At the DFT-LDA level, the (11-20) surface of Al2NP (P3m1) (5.2 Å film) shows a specific surface energy of 0.91 J/m². At the DFT-LDA level, the rocksalt titanium nitride(0 0 1) surface (Fm-3m) (film thickness 6.3 Å) shows an average DOS within approximately ±0.2 eV of the Fermi level of 0.387 states/eV per atom. At the HSE06@PBE level, the (11-20) surface of CuPt-ordered GaAlAs2 (R3m) (8.0 Å film) shows a calculated energy band gap of 1.66 eV. According to GGA-PBE, a neutral Cd monovacancy in a sheet of cadmium mercury chloride (Cd2HgCl6) (27-atom host supercell) has an ionization potential of 7.85 eV. According to GGA-PBEsol, the (0 1 0) facet of yttrium nickel carbide (YNiC2) (Amm2) (film thickness 9.0 Å) has a calculated energy band gap of 0.00 eV. At the PET-OMat-S (machine-learned potential) level, Cd12S9Te2Se (P31m) shows a Voigt–Reuss–Hill shear modulus of 15.98 GPa, a Young's modulus E in the Hill approximation of 43.13 GPa, a max. Γ phonon freq. (computed cell) of 274.5 cm-1, a ΔE_mix vs. P3m1 Cd4S3Se and P3m1 Cd4S3Te of -0.367 meV atom⁻¹, a polycrystalline Poisson's ratio ν (Hill average) of 0.350 and a longitudinal sound velocity vl (polycrystalline) of 3.768 km s⁻¹. Experimentally, KCl (Fm-3m) has an electron affinity of 0.4 eV. According to PBE+D3(BJ), the (0 0 1) facet of sylvite (potassium chloride) (film thickness 6.2 Å) has an E_vac − E_CBM of 1.24 eV. According to GGA-PBE, sodium gallium selenide (NaGaSe2) (I4/mcm) has a mean atomic volume of 23.9 Å³/atom. At the r²SCAN level, Pb6Te2SSe3 (Cm) shows a hole effective mass (harmonic mean over directions) of 0.392 m_e and a ΔE_mix vs. Cm Pb2SSe and Cm Pb2TeSe of 9.642 meV atom⁻¹. At the vdW-DF-C09 level, a substitutional Cu impurity at the Pt site (next to 2 Li and 10 Pt) in intermetallic LiPt7 (Fm-3m) (substituted fraction x = 1/28) shows an average DOS within approximately ±0.4 eV of the Fermi level of 0.947 states/eV per atom. According to GGA-PBEsol, the europium sulfide(0 0 1) surface (Fm-3m) (film thickness 8.6 Å) has a mean NN distance of 2.823 Å, a distance between the top and bottom atomic planes of the slab of 5.798 Å and a shortest interatomic distance of 2.787 Å. According to GGA-PBE, the (1 0 0) facet of indium gallium nitride (InGaN2) (Pmn2_1) (film thickness 10.2 Å) has an ionization potential of 5.45 eV. At the PBE+D3 level, a neutral Mg vacancy in MgZnO2 (P3m1) (under -4.5% of biaxial strain in the (0001) plane, 36-atom cell, from the pure elements) (remark: doubtful: it includes the strain energy of another functional's geometry) shows a formation enthalpy of 8.51 eV. At the rSCAN level, the (100) surface of SnSi2C3 (Imm2) (9.7 Å film) shows an ionization potential of 5.34 eV. At the GGA-PBE level, the (100) surface of Pt2GeSi (Pmn21) (3.6 Å film) (remark: doubtful: it includes the strain energy of another functional's geometry) shows a specific surface energy of 0.88 J/m². At the GGA-PBEsol level, a nanosheet of Ta2Sn2Se5S3 shows a workfunction of 5.24 eV. According to GGA-PBE, a neutral Ga monovacancy (site 4 of 4) in indium gallium arsenide (InGaAs2) (Pm) (pure-element reservoirs, 32-atom supercell) (remark: doubtful: it includes the strain energy of another functional's geometry) has a formation enthalpy of 2.55 eV. According to DFT-LDA, the Zr2SiGe(1 0 0) surface (Pmn2_1) (film thickness 7.6 Å) has a calculated energy band gap of 0.00 eV. At the PBE0@PBE level, the (1 1 0) facet of magnesium cadmium selenide (MgCdSe2) (I-42d) (film thickness 17.0 Å) shows an E_vac − E_CBM of 3.62 eV. At the HSE level, GeSiN2O (P2_1) shows a calculated energy band gap of 5.44 eV. According to LDA+U, a nanosheet of chromium(III) oxychloride (Pmmn) (2-layer slab) has an E_vac − E_CBM of 5.47 eV. At the SevenNet-l3i5+D3(BJ) (machine-learned potential) level, the ZrSi3O8(0 1 0) surface (Cmmm) (film thickness 9.5 Å) shows a specific surface energy of 1.30 J/m². According to DFT-LDA, a nanosheet of indium gallium sulfide (InGaS2) (R3m) (4-layer slab) has a hole effective mass (harmonic mean over directions) of 3.022 m_e. At the DFT-LDA level, Re substituting for W (site 3 of 3) in W3MoSSe7 (P3m1) (1 in 9) (remark: doubtful) shows a net spin magnetization integrated over the cell of 0.005 Bohr magnetons and a max. atomic spin moment ms of 0.001 Bohr magnetons.